r2SCAN run on half-Heusler ZrIrAs (space group F4̄3m) finished: formation enthalpy = -1.06 eV atom⁻¹
r2SCAN+rVV10 run on Tl3InCl4 (space group Pmm2) finished: formation enthalpy = -1.15 eV atom⁻¹
r2SCAN run on Tl2Sb (space group P-62m), no spin finished: formation enthalpy = -0.01 eV atom⁻¹
r2SCAN+rVV10 run on KAcSiTe₄ (space group P2₁) finished: formation enthalpy = -1.07 eV atom⁻¹
r2SCAN run on CuCdGaS₃ (space group Cm) finished: formation enthalpy = -0.72 eV atom⁻¹
r2SCAN run on LiNpO₄ (space group R3̄m) finished: formation enthalpy = -2.54 eV atom⁻¹
r2SCAN run on Tl3NbTe4 (space group I-43m) finished: formation enthalpy = -0.42 eV atom⁻¹
r2SCAN run on YIr₃GaSi (space group C2/m) finished: formation enthalpy = -0.90 eV atom⁻¹
r2SCAN+rVV10 run on Cs4OCl2 (space group I4/mmm) finished: formation enthalpy = -1.79 eV atom⁻¹
HSE06 run on Sr₂LaP₂H (space group P3̄m1) finished: formation enthalpy = -1.18 eV atom⁻¹
r2SCAN run on LiV₂TcO₉ (space group P4/n) finished: formation enthalpy = -2.12 eV atom⁻¹
r2SCAN run on magnesium molybdate (space group P4̄2₁m) finished: formation enthalpy = -2.42 eV atom⁻¹ [lab value: MgMoO4 (C2/m): formation enthalpy = -341.2 kcal/mol (298 K, EMF)]
r2SCAN run on Pd₃Sn₂S₂ (space group R3̄m) finished: formation enthalpy = -0.43 eV atom⁻¹
r2SCAN run on SrIr₂GeSi (space group I4mm) finished: formation enthalpy = -0.85 eV atom⁻¹
r2SCAN run on LiBaSnGe (space group Cmcm) finished: formation enthalpy = -0.60 eV atom⁻¹
r2SCAN+rVV10 run on Sr₂TlN (space group Cmcm) finished: formation enthalpy = -0.66 eV atom⁻¹